Simulation summary

r²SCAN+U run on BaEu2CoO5 (Immm) finished: small-sphere absorption in water over the 400–700 nm range = 2.9 μm²/μm³, small-sphere absorption in water over the 700–1350 nm range = 5.7 μm²/μm³